formula	space group	theory	volume-specific absorption cross-section σ_abs/V of a small sphere in H₂O (400–700 nm) [μm²/μm³]	volume-specific absorption cross-section σ_abs/V of a small sphere in H₂O (700–1350 nm) [μm²/μm³]
tetragonal Au3 Ca2 Ga4 Sn1	P-4m2	r2SCAN meta-GGA	17	6.3
orthorhombic Cu2 La3 Si4 Zn2	Immm	r2SCAN meta-GGA	12	5.3
hexagonal Ir1 Y1 Zr1	P-62m	r2SCAN meta-GGA	14	6.4
orthorhombic Ga1 Rh2 Sc2	Immm	r2SCAN meta-GGA	13	6.2
orthorhombic Ca1 Mg6 Zn6	Immm	r2SCAN meta-GGA	9.3	2.4
filled skutterudite LaOs4Sb12	-	r2SCAN meta-GGA	6.8	1.8
tetragonal Ge2 Pd7 Sc1	I4/mmm	r2SCAN meta-GGA	14	5.2
hexagonal Cu3 La1 Ni2	P6/mmm	r2SCAN meta-GGA	19	4.0
orthorhombic Bi2 In8 Zn1	Immm	r2SCAN meta-GGA	6.9	1.6
tetragonal Ac2 In1 Li3 Pb4	P-4m2	r2SCAN meta-GGA	11	6.0
hexagonal C1 Hf1 Te1 Zr1	P-6m2	r2SCAN meta-GGA	18	5.9
tetragonal Fe1 Ni1 Pd1	I4mm	r2SCAN meta-GGA	15	3.7
tetragonal Au6 Ca1 Sn2	P4/mmm	r2SCAN meta-GGA	17	5.3
trigonal Nb1 O9 Sr3 Ti2	P-3m1	r2SCAN+U	0.48	23
tetragonal Al2 Rh2 Y1	P4/nmm	r2SCAN meta-GGA	18	5.2
cubic Pm1 Po1	Fm-3m	r2SCAN+rVV10	18	21